First-principles data

| formula | case | method | remark | desorption energy of the gaseous product [eV] |
|---|---|---|---|---|
| amorphous SiO2 with a surface OH concentration of 4.1 × 10¹⁴ cm⁻² | etch step (*O)3Si(OH) + H2O(g) + H2O(g) → (*O)2Si(OH)2 + *OH + H2O(g) (H2O breaking the Si-O back bond, with a second H2O as the proton's relay), at the Si that starts bonded to O at 1.60, O at 1.63, O at 1.64 and O at 1.64 Å, whose 1.64 Å bond breaks, 1.45 nm² cell | HSE06-D3(BJ)//r2SCAN+rVV10 with a ωB97M-V cluster correction | not checked against measurements; a better way to the gas may need less; one patch of a glass that a learned potential made; one site of one small amorphous model; the surface is metastable, as it has a lower form | 0.36 |
| Cl-terminated Si0.5Ge0.5(100)-(2×1) surface with one Cl per dimer atom | etch step (*Ge)(*Si)SiCl2 → the surface without it + SiCl2(g) (SiCl2 leaving; once the site has reacted with 1 HCl), 1.22 nm² cell | RPBE//r2SCAN+rVV10 | r2SCAN+rVV10 missed its lab check on desorption; includes the strain of a crowded layer; one random arrangement of the alloy; the product is barely a minimum | -0.33 |
| Si(111) with every top Si atom bearing a single H | etch step (*Si)SiBr3 + Br(g) → *Si• + SiBr4(g) (Br• breaking the last Si-Si back bond), 1.15 nm² cell | r2SCAN+rVV10 | not checked against measurements; its electronic state is in doubt | 0.36 |
| Br-covered W(110) (3.5 Br atoms per nm² on the terrace) | etch step *WBr + *Br → WBr2(g) (the W is an adatom, and takes Br from the terrace), 1.13 nm² cell | rev-vdW-DF2//r2SCAN+rVV10 | not checked against measurements; the open-shell product is less sure | 7.17 |